First-principles data

| Formula | Case | Theory | Remark | Result |
|---|---|---|---|---|
| non-crystalline Ga-Zn oxide of metal composition Ga:Zn = 2:1 | Ga atom (bonded to 4 O at 1.82 to 1.88 Å) (the lower in coupling of 2 such), undefected host, quenched structure no. 6 | r2SCAN with semicore states | such values missed their lab check; a learned potential made the glass | quadrupole coupling C_Q of ⁷¹Ga -7.5 MHz |
| bare MgO(100) slab | one impact of a neutral 15 eV Ar atom, incident along the normal, aimed at a point 0.1 Å from the highest Mg atom, on a line that passes 0.10 Å from Mg at the top and 0.09 Å from O 2.1 Å below the top, slab at 0 K, depths below the host's highest atom, negative above it | r2SCAN molecular dynamics | one trajectory, not a mean | depth of the projectile (at 1.3 fs) -4.04 Å; depth of the projectile (at 8.9 fs) -3.39 Å; depth of the projectile (at 16.5 fs) -2.74 Å; depth of the projectile (at 24.2 fs) -2.09 Å; depth of the projectile (at 34.6 fs) -1.37 Å; depth of the projectile (at 75.4 fs) -1.51 Å |